Simulation summary

Formula	Space group	Case	Theory	Result
SrHfO3	Imma	on the lattice of SrPtO3	r²SCAN	nearest-neighbor distance averaged over all atoms 2.107 Å; average of the 6 shortest interatomic distances from the Hf site 2.030 Å
CaP2	P21/m	on the lattice of CaAs2	PBEsol	nearest-neighbor distance averaged over all atoms 2.523 Å; average of the 2 shortest interatomic distances from the P site 2.309 Å
As4GeHg2Sn	No. 82	lattice parameters set to Cd2SnGeAs4 values	r²SCAN	nearest-neighbor distance averaged over all atoms 2.523 Å; average of the 4 shortest interatomic distances from the Hg site 2.650 Å
Ag2GaLaPt	No. 107	lattice parameters set to Mg2LaPtGa values	PBEsol	nearest-neighbor distance averaged over all atoms 2.682 Å; average of the 8 shortest interatomic distances from the Ag site 2.874 Å
Ag2AlCu2InZr2	No. 115	lattice parameters set to Zr2Pd2Ag2InAl values	r²SCAN	nearest-neighbor distance averaged over all atoms 2.821 Å; average of the 14 shortest interatomic distances from the Cu site 3.041 Å
Cu4InMn	No. 216	uniaxially strained by +3% along [110], zero transverse strain	r²SCAN	nearest-neighbor distance averaged over all atoms 2.583 Å; shortest bond length from In to its first coordination sphere 2.867 Å; longest In bond length in the first coordination shell 3.043 Å
Au7Rh	No. 225	lattice parameters set to Ir7Rh values	r²SCAN	nearest-neighbor distance averaged over all atoms 2.714 Å; average of the 12 shortest interatomic distances from the Au site 2.714 Å
CuMg2Sr	No. 160	lattice parameters set to SrMg2Pt values	r²SCAN	nearest-neighbor distance averaged over all atoms 2.846 Å; average of the 7 shortest interatomic distances from the Cu site 2.818 Å
ordered Hg0.75Zn0.25Se	No. 160	+2% (11-20) biaxial strain, out-of-plane dimension fixed	r²SCAN	nearest-neighbor distance averaged over all atoms 2.623 Å; shortest bond length from Hg to its first coordination sphere 2.688 Å; longest Hg bond length in the first coordination shell 2.702 Å
3R-S2W	-	+1.5% shear, axes [1-100] and [11-20]	r2SCAN+D3(BJ)	nearest-neighbor distance averaged over all atoms 2.399 Å; shortest bond length from W to its first coordination sphere 2.399 Å; longest W bond length in the first coordination shell 2.411 Å
Mg2Sb2Sr	No. 139	lattice parameters set to SrMg2Bi2 values	HSE06	nearest-neighbor distance averaged over all atoms 3.072 Å; average of the 4 shortest interatomic distances from the Sb site 2.901 Å
CuGeSbTe	No. 160	+1.2% shear, axes [0001] and [11-20]	r²SCAN	nearest-neighbor distance averaged over all atoms 2.560 Å; shortest bond length from Cu to its first coordination sphere 2.535 Å; longest Cu bond length in the first coordination shell 2.553 Å